When rock salt rubidium hydride is calculated with PBE, the hole effective mass m$_h$* harmonically averaged over directions is 0.962 m₀.
When defect chalcopyrite zinc gallium selenide (space group I$\bar{4}$, #82) is calculated with PBE, the hole effective mass m$_h$* harmonically averaged over directions is 0.318 m₀.
When WMoS$_2$Se$_2$ (space group Pm, #6) ((001) biaxial strain, ε = +3%) is calculated with r2SCAN, the hole effective mass m$_h$* harmonically averaged over directions is 0.662 m₀.
When Y$_2$ScInN$_4$ (yttrium scandium indium nitride) (space group Cm, #8) is calculated with r2SCAN, the hole effective mass m$_h$* harmonically averaged over directions is 0.620 m₀.
We ran PBEsol on ordered Hf$_{0.5}$Ti$_{0.5}$O$_2$ (space group Pmmn, #59) (remark: doubtful) and found that its hole effective mass m$_h$* harmonically averaged over directions is 1.095 m₀.
We ran PBE on sodium indate (space group R$\bar{3}$m, #166) (biaxially strained by +2.4% in the (0001) plane, cell otherwise fixed) (remark: doubtful) and found that its hole effective mass m$_h$* harmonically averaged over directions is 2.019 m₀.
When α-silicon nitride ((0001) biaxial strain, ε = -0.5%) is calculated with PBEsol, the hole effective mass m$_h$* harmonically averaged over directions is 1.418 m₀.
We ran PBE on potassium aurate (space group Cmcm, #63) (-2% [001] uniaxial strain) (remark: doubtful) and found that its hole effective mass m$_h$* harmonically averaged over directions is 2.835 m₀ and its energy relative to the unstrained structure is 4.161 meV per atom.
We ran PBE on ZrPtGe (zirconium platinum germanide) (space group F$\bar{4}$3m, #216) and found that its hole effective mass m$_h$* harmonically averaged over directions is 0.372 m₀, its Hill-averaged shear modulus G$_H$ is 59.80 GPa, its aggregate Young's modulus Y (VRH) is 157.7 GPa, its C11 is 203.5 GPa and its C12 is 115.4 GPa.
When WPbO$_4$ (tungsten lead oxide) (space group Pnna, #52) is calculated with LDA (remark: doubtful), the hole effective mass m$_h$* harmonically averaged over directions is 2.865 m₀.
When InYAl$_4$N$_6$ (indium yttrium aluminum nitride) (space group P3m1, #156) is calculated with PBEsol, the hole effective mass m$_h$* harmonically averaged over directions is 0.780 m₀.
We ran mBJ on gallium(III) phosphide (space group R$\bar{3}$m, #166) ((10$\bar{1}$0) biaxial strain, ε = -2.4%) and found that its hole effective mass m$_h$* harmonically averaged over directions is 0.315 m₀. In the lab, unstrained GaP (cubic, F-43m) shows a hole mass of 0.6 m_e.
When ordered PbS$_{0.5}$Se$_{0.5}$ (space group P$\bar{4}$m2, #115) is calculated with AM05 (remark: doubtful), the hole effective mass m$_h$* harmonically averaged over directions is 0.599 m₀.
We ran PBEsol on Y2ScIn3N6 (space group C2) (+0.8% uniaxial strain along [001]) (remark: doubtful) and found that its hole effective mass m$_h$* harmonically averaged over directions is 0.558 m₀.
When Sr2HfTiO6 (space group Amm2) (+3% biaxial strain in the (001) plane) is calculated with PBEsol (remark: doubtful), the hole effective mass m$_h$* harmonically averaged over directions is 1.554 m₀.
We ran PBE on Si$_3$CO$_8$ (space group C2, #5) and found that its hole effective mass m$_h$* harmonically averaged over directions is 2.256 m₀.
When Fe$_2$GeS$_2$Se (space group Pc, #7) is calculated with PBEsol (remark: doubtful), the hole effective mass m$_h$* harmonically averaged over directions is 0.753 m₀.
When Ga$_4$Al$_2$P$_3$As$_3$ (space group P3m1, #156) is calculated with PBEsol, the hole effective mass m$_h$* harmonically averaged over directions is 0.217 m₀.
We ran PBEsol on SrCaMg$_4$Bi$_4$ intermetallic (space group P2/m, #10) and found that its hole effective mass m$_h$* harmonically averaged over directions is 0.087 m₀.
We ran SCAN on Al$_3$Ga$_4$As$_7$ (aluminum gallium arsenide) (space group R3m, #160) and found that its hole effective mass m$_h$* harmonically averaged over directions is 0.152 m₀.
When InGa$_3$Al$_2$P$_2$As$_4$ (space group P1, #1) is calculated with PBE, the hole effective mass m$_h$* harmonically averaged over directions is 0.171 m₀.
We ran r2SCAN on Sc4HfGeSi2O14 (space group Cm) (remark: doubtful) and found that its hole effective mass m$_h$* harmonically averaged over directions is 4.291 m₀.
When B$_2$Te$_5$ (space group I4/m, #87) is calculated with PBE+D3(BJ), the hole effective mass m$_h$* harmonically averaged over directions is 0.328 m₀.
When ZrGeSiO6 (space group P2) is calculated with PBEsol (remark: doubtful), the hole effective mass m$_h$* harmonically averaged over directions is 2.442 m₀.